First-principles data

r²SCAN run on Y2Ni5C3 (space group P4/mbm) finished: absorption cross section per unit volume of a small sphere in water from 400 to 700 nm = 19 μm²/μm³, absorption cross section per unit volume of a small sphere in water from 700 to 1350 nm = 6.2 μm²/μm³